First-principles data

Li₂Ni₂B [No. 55] / r2SCAN / ρ: 4.32 g/cm^3 / atomization energy per atom: 3.94 eV per atom / total DOS at the Fermi energy: 0.216 per eV per atom
Ag₂W₂O₇ [No. 2] / r2SCAN / ρ: 7.68 g/cm^3 / signed distance to the hull of all other phases (positive above): -7 meV per atom / atomization energy per atom: 5.52 eV per atom